crystal, symmetry, case, theory, remark, a_iso(¹⁴N) [MHz], axial part b of the ¹⁴N hyperfine interaction (A∥ = a_iso + 2b) [MHz], e²Qq/h (¹⁴N) [MHz], atomic spin population (Voronoi partitioning) [electrons]
boron nitride, "F-43m, no. 216", "V_{B}–O_{N} center, charge +1, spin 3/2, about C3v symmetry, nucleus: N with 4 B at 1.57 Å, 2.41 Å from the atom with the most spin, mean of 3 alike", DD-PBE0 on HSE06 geometries, a state with opposed spins is lower; not HSE06's ground state, 2.76, 1.25, 0.43, 0.057
wurtzite AlN, P63mc, "Hf on Al's site next to Sc on Al's site, charge 0, spin 1/2, about C1 symmetry, nucleus: N with 2 Al at 1.83 to 1.85 Å, 1 Hf at 2.02 Å and 1 Sc at 2.07 Å, 2.07 Å from the atom with the most spin", PBEsol on HSE06 geometries, -, 0.21, 1.56, 0.88, 0.050